DFT results

cubic Y2O3 (space group Ia-3), Hf on Y's site, charge 0, spin 1/2, on the Y site with 6 O at a mean 2.28 Å, about C1 symmetry, nucleus: Y with 6 O at 2.24 to 2.38 Å, 3.82 Å from the atom with the most spin
functional: hybrid DFT (HSE06)
remark: hardly checked against measurements for such a metal; the orbital term is left out, and may be large; the isotropic part lacks core polarization
isotropic ⁸⁹Y hyperfine coupling a: -31.0 MHz
axial ⁸⁹Y hyperfine coupling b (A∥ = a + 2b): -3.29 MHz